Calculated properties

Compound	Space group	System	Functional	Result	expt.
Mg9Mn3N8	R-3	-	r2SCAN	density 3.39 g/cc; energy relative to the most stable decomposition products 44 meV/atom; E_coh 3.96 eV atom⁻¹	-
LiYbSn	P-6m2	no spin	r2SCAN	density 6.88 g/cc; E_coh 2.89 eV atom⁻¹; DOS(EF) 0.743 per eV per atom	-
Co3FeGaSe6	P63	-	r2SCAN	density 5.11 g/cc; E_coh 3.72 eV atom⁻¹	-
Sr2Sc2S5	Cmcm	-	r²SCAN+rVV10	density 3.41 g/cc; energy relative to the most stable decomposition products 74 meV/atom; E_coh 5.38 eV atom⁻¹	-
BaMg(CO3)2	P21/m	-	r2SCAN	density 3.92 g/cc; E_coh 5.90 eV atom⁻¹	BaMg(CO3)2 (norsethite): density 3.838 g/cm³ (298 K, X-ray cell volume)
Y3Ir2	P4/mbm	-	r2SCAN	density 9.48 g/cc; energy relative to the most stable decomposition products 76 meV/atom; E_coh 6.08 eV atom⁻¹; DOS(EF) 0.60 per eV per atom	-
PbFeU6O16	Immm	-	r²SCAN+U+rVV10	density 10.37 g/cc; energy relative to the most stable decomposition products 4 meV/atom; DOS(EF) 0.31 per eV per atom	-
TmRhBi	P-62m	-	r2SCAN	density 12.35 g/cc; DOS(EF) 0.506 per eV per atom	-
RbUBe4P4	P4/mmm	-	r2SCAN	density 4.71 g/cc; energy relative to the most stable decomposition products 28 meV/atom; E_coh 4.11 eV atom⁻¹	-
Li2CdSn	P63/mmc	-	r2SCAN	density 4.66 g/cc; energy relative to the most stable decomposition products 24 meV/atom; E_coh 2.21 eV atom⁻¹; DOS(EF) 0.07 per eV per atom	-
Li2FeF6	P42/mnm	-	r²SCAN+U	density 3.25 g/cc; energy relative to the most stable decomposition products -4 meV/atom	-
Th2Mn2Ge2C	C2/m	-	r2SCAN	density 9.15 g/cc; energy relative to the most stable decomposition products 17 meV/atom; E_coh 5.42 eV atom⁻¹; DOS(EF) 0.37 per eV per atom	-
Mn(HCO3)2	P21/c	-	r²SCAN+U+rVV10	density 2.77 g/cc; energy relative to the most stable decomposition products 12 meV/atom	-
GdCo2Ni4Si4	Amm2	-	r2SCAN	density 7.56 g/cc; E_coh 5.21 eV atom⁻¹; DOS(EF) 0.35 per eV per atom	-
LiCdP	P-3m1	-	r2SCAN	density 4.42 g/cc; energy relative to the most stable decomposition products 208 meV/atom; E_coh 2.37 eV atom⁻¹	-
RbAuSe3	C2/c	-	r²SCAN+rVV10	density 5.83 g/cc; energy relative to the most stable decomposition products 33 meV/atom; E_coh 3.07 eV atom⁻¹	-